Computed values

## LiMgPdSn [F-43m]
DFT (PBEsol) results
formation energy: -0.61 eV/atom

## BaBi2As [C2/m]
revTPSS results
remark: doubtful: it includes the strain energy of another functional's geometry
formation energy: -0.51 eV/atom